DFT results

- Mg3Ag2C9Cl8 (P-3m1, #164): r²SCAN+rVV10 crystallographic density D_x 3.02 g/cm^3, atomization energy per atom 5.17 eV atom⁻¹, density of states at the Fermi level 0.004 per eV per atom
- Tl3Rh4Dy (Im-3m, #229): r2SCAN crystallographic density D_x 13.77 g/cm^3, energy relative to competing phases 42 meV atom⁻¹, density of states at the Fermi level 0.57 per eV per atom